Computed values

We ran HSE06@PBE on Ba3P6N8O6 [P-3, no. 147] and found that its calculated band gap is 6.01 eV. When TaTiN2 [P-6] (+1.5% biaxial strain in the (0001) plane) is calculated with DFT (LDA), the calculated band gap is 0.00 eV.